Computed values

Calculations on a neutral vacant vanadium site (Va_V) in VTa2NbC4 (R3m, no. 160) (pure-element reservoirs, 32-atom supercell) with AM05 (remark: doubtful: it includes the strain energy of another functional's geometry) yield an E_f of 5.0 eV.
Calculations on Ge-site Nb (NbGe) (6-fold site) in titanite-type CaGe2O5 (C2/c, no. 15) (1 out of 8) with vdW-DF2 yield a total magnetization of the cell of 0.944 μ_B and a largest local spin magnetic moment μ_spin of 0.662 μ_B.